Zn_Al defect near the interface between amorphous Al2O3 and the amorphous InGaZnO4 beneath it, layer: amorphous InGaZnO4, distance from interface 1: 0.0 Å, bonded atoms: 5 O | r²SCAN (remark: one site in one model; shallow levels aren't counted) | equilibrium charge state for EF = E_VBM of a-InGaZnO4: 1 e | equilibrium charge state at EF = EC in a-InGaZnO4: -1 e